1. Mg2Ge3O8 (P4332), neutral Ge vacancy, Ge-rich: r2SCAN formation enthalpy 9.7 eV
2. TiRu3Si2 (P4/mmm): r2SCAN mean atomic volume 13 Å^3/atom
3. Zr5TaSi4 (P4/m), (121) surface: r2SCAN surface energy 2.1 J m-2
4. rhombohedral Zr₂Nb₂C₃ (#166): r2SCAN D_calc 7.08 g/cm³, decomposition energy ΔEd (compound minus competing phases) 20 meV per atom, E_coh 7.53 eV atom⁻¹, total density of states (TDOS) at EF 0.24 per eV per atom